- monoclinic Y6ScIn2 (C2/m, no. 12): DFT (r2SCAN) density of states at the Fermi level 0.59 per eV per atom
- PtAuF6 (P-1): DFT (r2SCAN) incompressibility 36 GPa
- tetragonal WPd2Pt (P4mm, no. 99): DFT (r2SCAN) reflectance trough wavelength 600 nm, dip reflectance 60 %
- rhombohedral RaAg6Cl8 (R-3, no. 148): r2SCAN+rVV10 ΔEf -1.09 eV atom⁻¹
- Tl2UTe2O8 (P-1): DFT (r2SCAN) 11 component of the elastic stiffness tensor in Voigt notation 39.1 GPa, 12 component of the elastic stiffness tensor in Voigt notation 15.0 GPa, 13 component of the elastic stiffness tensor in Voigt notation 11.6 GPa, 22 component of the elastic stiffness tensor in Voigt notation 52.7 GPa, 23 component of the elastic stiffness tensor in Voigt notation 13.1 GPa, 33 component of the elastic stiffness tensor in Voigt notation 53.5 GPa
- orthorhombic Ag6InBi (Pmm2, no. 25): DFT (r2SCAN) density of states at the Fermi level 0.27 per eV per atom
- monoclinic C10H10Na2O8S2 (P21/c, no. 14): r2SCAN+rVV10 effective mass of electrons 3.40 m_e
- orthorhombic ScMgSn3 (Pbcm, no. 57): DFT (r2SCAN) computed band gap 0.00 eV
- La4Ir2Sn (Cmcm), 193Ir Mössbauer spectrum: DFT (r2SCAN) Ir IS vs. Ir metal 3.59 mm/s
- rhombohedral NiTi3Te6 (R-3, no. 148): DFT (r2SCAN) number of electrons in occupied 3d states per Ni atom 8.9, occupied Ni 3d band center relative to the Fermi level -2.07 eV, number of electrons in occupied 3d states per Ti atom 2.9, occupied Ti 3d band center relative to the Fermi level -2.29 eV, number of electrons in occupied 5s states per Te atom 1.8, occupied Te 5s band center relative to the Fermi level -11.63 eV
- K2CuAl3F12 (R-3m): DFT (r2SCAN) ΔEf -3.39 eV atom⁻¹
- monoclinic BaVWO6 (C2, no. 5): r2SCAN+U Curie temp. 12 K, mean-field critical temperature 19 K, paramagnetic Curie temperature θp 19 K, width of the magnon spectrum 15 meV, spin-wave stiffness constant D 24 meV Å², exchange stiffness constant 0.07 pJ/m